Calculated properties

PBEsol ΔSCF on r²SCAN+rVV10 geometries run on bare RuAl(110), surface Ru atom (bonded to 6 Al and 4 Ru, and to Cl of the adsorbate; 0.1 Å above the adsorbate-free surface's top heavy atom; one of 3 alike) beside reacted GeCl4 (split into ClGe (on Ru) and 3 × Cl (on Al and Ru)), coverage 1.00 per nm² (remark: its lab check passed, but had no case like this; other products may be lower) finished: binding energy offset of the ruthenium 3d5/2 photoemission peak from the substrate's own peak = 0.03 eV